First-principles data

Calculations on LaNaS2 (#141) (Fdd2 before geometry optimization) with HSE yield a calculated band gap of 3.27 eV. With GGA-PBEsol, we obtain for Co4Ge3In (#146) a calculated band gap of 0.00 eV. With GGA-PBE, we obtain for HfO5S (#62) (at the lattice parameters of TiSO5) a calculated band gap of 4.13 eV. With DFT-LDA, we obtain for A15 SnTa3 (+2.4% biaxial strain parallel to (001)) a calculated band gap of 0.00 eV. Experimentally, unstrained SnTa3 (A15, Pm-3n) has a band gap of 0 eV (a metal, no gap). Calculations on MoReTe4 (Cm) (-1% uniaxial strain along [010]) with PBE+D3(BJ) yield a calculated band gap of 0.00 eV. With mBJ, we obtain for GaMgO4Sc (#160) (+3% biaxial strain parallel to (0001)) a calculated band gap of 5.09 eV. With AM05, we obtain for CuSb2Si (#123) a calculated band gap of 0.00 eV. Calculations on CaO6Sn2Sr (#44) with r²SCAN yield a calculated band gap of 2.78 eV. With r2SCANh, we obtain for Ga3Ru (#136) a calculated band gap of 1.06 eV. With GGA-PBE, we obtain for As2CdPb (#115) (at a pressure of 2 GPa) a calculated band gap of 0.00 eV. Calculations on AgP2 (#14) ((001) biaxial strain, ε∥ = +2%, ε⊥ = 0) with HSE06@PBE yield a calculated band gap of 1.15 eV. With GGA-PBEsol, we obtain for BiO4Ta (#65) a calculated band gap of 1.80 eV. In experiments on BiO4Ta (phase not stated), the band gap is 2.7 eV. With HSE06@PBE, we obtain for W2Mo2Se7Te (Cm) a calculated band gap of 1.32 eV. With HSE, we obtain for BaMnAsCl (Cm) (+2.4% biaxial strain in the (001) plane) a calculated band gap of 1.93 eV. With HSE06@PBE, we obtain for PtS4Zr (#10) (strained +4.5% in shear between [010] and [001]) (remark: doubtful: the step to a band edge, which was taken from another method's bands, may not hold here) a calculated band gap of 1.11 eV. With DFT-LDA, we obtain for YScAlN3 (P3m1) (-2.4% biaxial strain in the (10-10) plane, other dimensions held) (remark: doubtful: the gap is so narrow that the bands may be crossed or inverted) a calculated band gap of 0.02 eV.